Calculated properties

Ag2ZnSnTe3S [Cm] by r2SCAN+rVV10 -> stiffness matrix element C46 -0.5 GPa